orthorhombic Mo2WPt6Cu3 (space group #65)
functional: r2SCAN
density of states within about 0.4 eV of the Fermi level: 0.534 states/eV per atom
energy of mixing from WPt2Cu and MoPt2Cu in the P4/mmm structure: -1.460 meV/atom

auricupride (AuCu3), Ca dopant on an Au site, 1 in 8
functional: r2SCAN
lattice constant a: 3.759 Å
mean distance from the doped site to its 12 nearest neighbours: 2.726 Å
change in volume per atom: 2.117 %

tetragonal Hf4SiP (space group #124), vanadium dopant on a Hf site, 1 in 16
functional: r2SCAN+D3(BJ)-ATM+SOC
remark: doubtful: it includes the strain energy of another functional's geometry
substitution energy: 1.21 eV

tetragonal LiTlSe2 (space group #122), (110) face, 10.5 Å film
functional: WC
ionization energy: 5.89 eV

hexagonal CoIn8 (space group #189), (10-10) face, 13.5 Å film
functional: HISS
work function: 4.12 eV

Sc2RuIr, (110) film, about 9 Å thick
functional: LDA
density of states within about 0.2 eV of the Fermi level: 0.867 states/eV per atom

tetragonal MnCo2Ga3 (space group #123)
functional: PBEsol
formation energy: -0.26 eV per atom

orthorhombic CuPS (space group #62), (010) face, 8.8 Å film
functional: r2SCAN
work function: 5.12 eV

rhombohedral LiAuH2 (space group #166), (11-20) face, 11.0 Å film
functional: optB86b-vdW
remark: doubtful: it includes the strain energy of another functional's geometry
surface energy: 0.51 J/m²

orthorhombic Ti5C4O (space group #71), (001) face, 7.6 Å film
functional: PBEsol
work function: 3.65 eV

orthorhombic Na2Te2O7 (space group #74)
functional: r2SCAN
density: 5.037 g/cm³
mean distance to the nearest neighbour: 1.971 Å
lattice constant a: 7.236 Å
lattice constant b: 10.11 Å
lattice constant c: 7.449 Å
mean distance from Na to its 2 nearest neighbours: 2.372 Å

cubic ScFeIrRh (space group #216), (110) face, 8.7 Å film
functional: r2SCAN
density of states within about 0.2 eV of the Fermi level: 0.502 states/eV per atom
spin polarisation near the Fermi level: -40.59 %
largest spin moment on one atom: 3.419 μB

Ba2ThAg2Se5 (space group C2/m), (100) surface, 6.3 Å film
functional: HSE06
mean distance to the nearest neighbour: 2.752 Å
distance between the film's outermost nuclei: 4.029 Å
shortest distance between two atoms: 2.557 Å

Tl3TaS3Se (space group R3m), neutral S vacancy, 32-atom cell
functional: HSE06
calculated widest gap near the Fermi level: 1.216 eV
calculated gap between filled and empty levels: 1.127 eV

Y3RhPd2InSn2 (space group Amm2), (110) surface, 7.1 Å film
functional: r2SCAN
work function: 3.49 eV

tetragonal Ba2ZnGa4Ge3 (space group #115), neutral Zn-on-Ge antisite (4-fold site), 30-atom cell
functional: MS-PBEl
density of states within about 0.4 eV of the Fermi level: 0.308 states/eV per atom

Li2Ga2SeTe3 (space group C2)
functional: MACE-MPA-0+D3(BJ) (machine-learned potential)
shear modulus (Hill average): 13.64 GPa
Young's modulus (Hill average): 36.29 GPa
highest zone-centre vibration of the computed cell: 368.5 cm⁻¹
Poisson's ratio (Hill average): 0.330
longitudinal speed of sound in a polycrystal: 3.382 km/s
transverse speed of sound in a polycrystal: 1.702 km/s

monoclinic Ta2Te2Se (space group #12)
functional: SOGGA
remark: doubtful: it includes the strain energy of another functional's geometry
formation energy: -0.50 eV per atom

tetragonal Au2AgCuIn2 (space group #115), neutral H interstitial defect, 24-atom cell
functional: r2SCAN
density of states within about 0.4 eV of the Fermi level: 0.349 states/eV per atom

tetragonal WPtAu (space group #129), (100) face, 5.5 Å film
functional: BLYP
work function: 4.69 eV

trigonal Na2SrO2 (space group #164)
functional: TM
remark: doubtful: it includes the strain energy of another functional's geometry
formation energy: -1.88 eV per atom

hexagonal LiBaBi (space group #194)
functional: PBEsol
formation energy: -0.88 eV per atom

V2Cu5Ni (space group P-4m2)
functional: SevenNet-l3i5 (machine-learned potential)
formation energy: 0.11 eV per atom

trigonal InAl2PAs2 (space group #156), neutral missing Al atom (site 3 of 4), 48-atom cell, from the pure elements
functional: rev-vdW-DF2
remark: doubtful: it includes the strain energy of another functional's geometry
formation energy: 4.15 eV

cubic Fr2MoAgBr6 (space group #225)
functional: OFR2
largest spin moment on one atom: 2.468 μB

tetragonal YRhInGa4 (space group #123)
functional: r2SCAN
lattice constant a: 4.396 Å
lattice constant c: 6.834 Å

monoclinic Sr2CaPbTe4 (space group #10), neutral missing Pb atom, 32-atom cell
functional: PBEsol
remark: doubtful: the moment doesn't fit the electron count, so bands are partly filled on this k-mesh
net spin moment of the cell: 1 μB
largest spin moment on one atom: 0.053 μB

rhombohedral In3Ga2P2Sb3 (space group #160), (11-20) face, 8.6 Å film
functional: r2SCAN
mean distance to the nearest neighbour: 2.582 Å
distance between the film's outermost nuclei: 7.721 Å
shortest distance between two atoms: 2.374 Å

tetragonal La4Pt2Pd6Al7Ni (space group #111), far pair
functional: HSE06
remark: doubtful: it includes the strain energy of another functional's geometry
interaction energy of the pair (negative for attraction): -0.186 eV

triclinic Pd2Au4In5Sn3 (space group #1)
functional: PET-OMAD-S (machine-learned potential)
formation energy: -0.27 eV per atom

hexagonal scandium polonide (ScPo) (space group #194), (11-20) face, 6.0 Å film
functional: r2SCAN
work function: 3.35 eV

tetragonal Co2Fe3Ni3 (space group #99)
functional: r2SCAN
lattice constant a: 3.475 Å
lattice constant c: 7.367 Å
density: 8.612 g/cm³
mean distance to the nearest neighbour: 2.457 Å
mean distance from Co to its 12 nearest neighbours: 2.508 Å